DFT results

When tetragonal Mg₂PdZnGe₂ (P-4m2, no. 115) is calculated with r2SCAN, the heat of formation is -0.3 eV/atom. When tetragonal LiTiPtIn (P4/nmm, no. 129) is calculated with r2SCAN, the heat of formation is -0.5 eV/atom. We ran PBEsol on orthorhombic Ca₃MgPd₃ (Cmcm, no. 63) and found that its heat of formation is -0.6 eV/atom. We ran r2SCAN on orthorhombic Y₄CuTe₄ (Pnma, no. 62) and found that its heat of formation is -1.2 eV/atom. When IrSiP (Pmn21) is calculated with r2SCAN, the heat of formation is -0.6 eV/atom. When monoclinic PtGa₂O₅ (C2/m, no. 12) is calculated with HSE06, the heat of formation is -1.4 eV/atom. We ran PBEsol on hexagonal Zr₂NbC₃ (P6₃/mmc, no. 194) and found that its heat of formation is -0.8 eV/atom. When orthorhombic MgBe₂O₃ (Imm2, no. 44) is calculated with HSEsol, the heat of formation is -2.8 eV/atom. We ran r2SCAN+rVV10 on orthorhombic barium iodate (Ba(IO₃)₂) (Fdd2, no. 43) and found that its heat of formation is -1.2 eV/atom. As measured, Ba(IO3)2 (C2/c) has a formation enthalpy of -997.5 kJ/mol (298 K). We ran r2SCAN on rhombohedral Cu₄Zn₃Ga (R-3m, no. 166) and found that its heat of formation is -0.1 eV/atom. We ran r2SCAN+rVV10 on orthorhombic NaGe₃P₃ (Pmc2₁, no. 26) and found that its heat of formation is -0.2 eV/atom. We ran r2SCAN on Pd2HfS4 (I41/a) and found that its heat of formation is -1.0 eV/atom.